DFT results

rhodium monosilicide (RhSi) in Pnma, Au dissolved, element-rich limits at μ_i = μ_i(pure element) or where a vacancy formation energy reaches zero, other compounds neglected | PBEsol on r²SCAN geometries (remark: not checked against measurements) | equilibrium interstitial diffusion activation energy Q in the Rh-rich limit, measured from its lowest-energy site 3.10 eV | equilibrium interstitial diffusion activation energy Q in the Si-rich limit, measured from its lowest-energy site 4.77 eV
RuSi in Pm-3m, dissolved Li, rich limits set by the pure elements or spontaneous vacancies, ignoring other compounds | RPBE on r²SCAN geometries (remark: not checked against measurements) | equilibrium interstitial diffusion activation energy Q in the Ru-rich limit, measured from its lowest-energy site 6.31 eV | equilibrium interstitial diffusion activation energy Q in the Si-rich limit, measured from its lowest-energy site 5.84 eV
TiSi in Pnma, dissolved Sn, rich limits set by the pure elements or spontaneous vacancies, ignoring other compounds | DFT-r2SCAN (remark: not checked against measurements) | equilibrium interstitial diffusion activation energy Q in the Ti-rich limit, measured from its lowest-energy site 7.83 eV | equilibrium interstitial diffusion activation energy Q in the Si-rich limit, measured from its lowest-energy site 6.22 eV